| crystal | space group | method | specific isochoric heat capacity c_v at T = 298 K [J/g·K] |
|---|---|---|---|
| Na2Ni(SeO4)2·2H2O | P-1, no. 2 | r2SCAN+U | 0.715 |